First-principles data

* Cd0.371Mg0.629Se in F-43m, random alloy: HSE06 computed bandgap energy 2.74 eV
* HfSnS3 in Pnma, Sn on Hf's site: HSE06 transition level ε(0/-1) measured from the VBM 1.41 eV, transition level ε(0/-1) measured down from the CBM 0.26 eV, transition level ε(-1/-2) measured from the VBM 1.43 eV, transition level ε(-1/-2) measured down from the CBM 0.24 eV
* SnPtCa2O6 in P21/c, #14, v_Pt, at the defect's most favorable μ limit: r2SCAN with HSE06 band edges (remark: further charges may be stable) charge-state +2 formation energy (E_F at the VB maximum) 6.46 eV, charge-state +1 formation energy (E_F at the VB maximum) 7.22 eV, charge-state 0 formation energy (E_F at the VB maximum) 6.99 eV, charge-state -2 formation energy (E_F at the VB maximum) 9.06 eV, charge-state -3 formation energy (E_F at the VB maximum) 9.50 eV, charge-state -4 formation energy (E_F at the VB maximum) 10.63 eV
* NbRh2Cu in P4/mmm, (111) surface, ending in NbRh2Cu over NbRh2Cu: r2SCAN surface energy per unit area 2.13 J m-2